Computed values

[DFT-HSE06] Sr2AgPdAu8 (P-6m2, No. 187) (remark: doubtful: it includes the strain energy of another functional's geometry): formation energy per atom = -0.46 eV/atom
[DFT-PBEsol] Co4PtNi (Pmm2, No. 25): lowest ω_opt(Γ) (< 0 if imaginary) = 89.90 1/cm
[DFT-PBEsol] Co6PdNi (11-20) (P3m1, No. 156), 6.3 Å thick layer: surface energy γ = 2.60 J/m²
[DFT-HSE06] K2MgC2O6 (R-3m, No. 166), aluminum dopant on a carbon site, substituted fraction x = 1/8 (remark: doubtful): cell spin magnetic moment = 1 μ_B